DFT results

[DFT-PBEsol] NbMgCaN3 (space group C2): volume per atom = 13.8 Å^3/atom
[OFR2] AgCuTh2As2O2 (space group P-4m2): volume per atom = 17.1 Å^3/atom